When CH₁₀Cl₃MnNO₂ (space group #14) is calculated with HSE06, the calculated Eg (direct) is 5.66 eV. When Zr3TaC4 (space group Cmmm) is calculated with r2SCAN, the imaginary dielectric function ε2 (interband only) at 3 eV is 12 and the imaginary dielectric function ε2 (interband only) at 5 eV is 11.